When Pd(Ge)⁰ (site 2 of 3) in Y2Pd3RhGe4 (space group P-4m2, tetragonal) (40-atom cell) is calculated with HSEsol, the mean density of states in a window of roughly ±0.4 eV centred on E_F is 0.389 states/eV per atom. When W(Ta) (site 1 of 3) in Ta6VC7 (space group R-3m, rhombohedral) (16.7% W) is calculated with SCAN, the mean density of states in a window of roughly ±0.4 eV centred on E_F is 0.364 states/eV per atom. We ran MS-PBEl on Sc6Mn3AlGa2C3 (space group C2/m, monoclinic) and found that its mean density of states in a window of roughly ±0.4 eV centred on E_F is 0.366 states/eV per atom. When Ta3Nb2C2N3 (space group P3m1, trigonal) is calculated with DFT (r2SCAN), the mean density of states in a window of roughly ±0.4 eV centred on E_F is 0.435 states/eV per atom. We ran r2SCAN+D3(BJ)-ATM+SOC on Lu(Y) in LaYOs4 (space group F-43m, cubic) (1 in 4) and found that its mean density of states in a window of roughly ±0.4 eV centred on E_F is 0.967 states/eV per atom. We ran hybrid DFT (HSE06) on a neutral Ta-on-W antisite (site 3 of 3) in Ta2W3MoN6 (space group Cm) (36-atom cell) and found that its mean density of states in a window of roughly ±0.4 eV centred on E_F is 0.369 states/eV per atom. We ran DFT (PBEsol) on Cd3La4Ge (space group P4/mmm, tetragonal) and found that its mean density of states in a window of roughly ±0.4 eV centred on E_F is 0.983 states/eV per atom. We ran DFT (PBEsol) on Bi(Zr) (site 1 of 3) in Zr3MoAl2N2 (space group P3m1, trigonal) (1 in 12) and found that its mean density of states in a window of roughly ±0.4 eV centred on E_F is 0.417 states/eV per atom. When Sc2HfS4 (space group Cmmm) is calculated with vdW-DF-C09, the mean density of states in a window of roughly ±0.4 eV centred on E_F is 0.428 states/eV per atom. When WFe2Pt3 (space group P4/mmm, tetragonal) is calculated with DFT (PBEsol), the mean density of states in a window of roughly ±0.4 eV centred on E_F is 0.737 states/eV per atom, the degree of spin polarisation around E_F is -24.25 % and the highest spin moment of any atom is 2.891 Bohr magnetons. We ran DFT (r2SCAN) on BaRh2In (space group R-3m) and found that its mean density of states in a window of roughly ±0.4 eV centred on E_F is 0.673 states/eV per atom. When Mn(Co) (site 2 of 2) in Co2NiCuAl4 (space group Pmm2, orthorhombic) (1 in 8) is calculated with DFT (PBEsol), the mean density of states in a window of roughly ±0.4 eV centred on E_F is 0.485 states/eV per atom. We ran optPBE-vdW on VPd2NiGe2 (space group P-4m2, tetragonal) and found that its mean density of states in a window of roughly ±0.4 eV centred on E_F is 0.877 states/eV per atom, its degree of spin polarisation around E_F is -7.78 % and its highest spin moment of any atom is 1.527 Bohr magnetons. When Pt(Nb) (12-fold site) in Nb5Se4 (space group I4/m, tetragonal) (20% Pt) is calculated with HISS, the mean density of states in a window of roughly ±0.4 eV centred on E_F is 0.377 states/eV per atom. When Au(Mn)⁰ in MnAu5Al (space group P4/mmm, tetragonal) (28-atom cell) is calculated with AM05, the mean density of states in a window of roughly ±0.4 eV centred on E_F is 0.348 states/eV per atom, the degree of spin polarisation around E_F is -6.35 %, the net μ_spin per cell is 4.438 Bohr magnetons and the highest spin moment of any atom is 4.320 Bohr magnetons. We ran mBEEF on Ag substituting for Mg in Mg2Ni3As (space group P63/mmc) (1 in 12) and found that its mean density of states in a window of roughly ±0.4 eV centred on E_F is 0.480 states/eV per atom. When a neutral In-on-Ir antisite in BaIrPdIn2 (space group P4/nmm) (30-atom cell) is calculated with hybrid DFT (HSE06), the mean density of states in a window of roughly ±0.4 eV centred on E_F is 0.466 states/eV per atom. When Cm3CdO4 (space group Pm-3m, cubic) is calculated with LDA+U+SOC (remark: not the ground state; doubtful), the mean density of states in a window of roughly ±0.4 eV centred on E_F is 0.329 states/eV per atom. When B substituting for Cu in Cu3AsS4 (space group P-43m) (1 in 12) is calculated with DFT (PBEsol), the mean density of states in a window of roughly ±0.4 eV centred on E_F is 0.362 states/eV per atom. We ran r2SCAN+rVV10 on Rh substituting for Nb in Nb3Se4 (space group P63/m) (16.7% Rh) and found that its mean density of states in a window of roughly ±0.4 eV centred on E_F is 0.455 states/eV per atom. When Sc6PTe3Se2 (space group C2/m, monoclinic) is calculated with DFT (PBEsol), the mean density of states in a window of roughly ±0.4 eV centred on E_F is 0.470 states/eV per atom. We ran OFR2 on Sn substituting for Ti (site 3 of 3) in Ti5Ga2N3 (space group R-3m) (5% Sn) and found that its mean density of states in a window of roughly ±0.4 eV centred on E_F is 0.454 states/eV per atom. When Cd(Pd) in A15 V3Pd (1 in 8) is calculated with DFT (r2SCAN), the mean density of states in a window of roughly ±0.4 eV centred on E_F is 1.242 states/eV per atom. We ran DFT-LDA on IrRh5Pt4 (space group P4/mmm, tetragonal) and found that its mean density of states in a window of roughly ±0.4 eV centred on E_F is 1.508 states/eV per atom.